First-principles data

Task: estimate the GGA-PBEsol result for SnGeAs$_{2}$ (I-42d).
Answer: DOS within ~0.4 eV of E$_{F}$ 0.348 states/eV per atom and maximum zone-centre phonon frequency ω$_{max}$ of the modelled cell 247.8 cm-1

Q: What does r2SCAN-L give for Ta$_{2}$TiAl$_{9}$ (Fmmm)?
A: The DOS within ~0.4 eV of E$_{F}$ is 0.264 states/eV per atom.